## Ru2PtPdSi8 [R3m], under an applied pressure of 6 GPa
RPBE results
remark: doubtful: the average over energy may be far from the value at the Fermi level itself, and can even change the other way
near-Fermi-level density of states (DOS, window half-width ≈ 0.4 eV): 0.335 states/eV per atom

## ZrWMnOs [I-4m2]
r2SCAN results
near-Fermi-level density of states (DOS, window half-width ≈ 0.4 eV): 0.743 states/eV per atom
maximum site-projected spin moment: 2.588 μB

## ScTaPt2Ga2 [Pmc21]
r2SCAN+rVV10 results
near-Fermi-level density of states (DOS, window half-width ≈ 0.4 eV): 0.590 states/eV per atom

## cobalt pentlandite (Co9S8), (110) biaxial strain, ε = +0.75%
PBEsol results
near-Fermi-level density of states (DOS, window half-width ≈ 0.4 eV): 0.407 states/eV per atom
energy difference ΔE with respect to the unstrained lattice: 1.099 meV/atom
average in-plane stress (tensile positive): 1.909 GPa

## Hf5TaCN5 [P3m1], under an applied pressure of 8 GPa
r2SCAN results
near-Fermi-level density of states (DOS, window half-width ≈ 0.4 eV): 0.266 states/eV per atom

## Nb2MoReS8 [Pmm2], -0.8% uniaxial strain along [100]
PBE+D3(BJ) results
near-Fermi-level density of states (DOS, window half-width ≈ 0.4 eV): 0.247 states/eV per atom
energy difference ΔE with respect to the unstrained lattice: 0.811 meV/atom
uniaxial stress σ (positive in tension): -1.667 GPa

## PtNi3Si4 [Pm]
PW91 results
near-Fermi-level density of states (DOS, window half-width ≈ 0.4 eV): 0.272 states/eV per atom

## Pt2CoIrSi8 [R3m]
PBEsol results
near-Fermi-level density of states (DOS, window half-width ≈ 0.4 eV): 0.218 states/eV per atom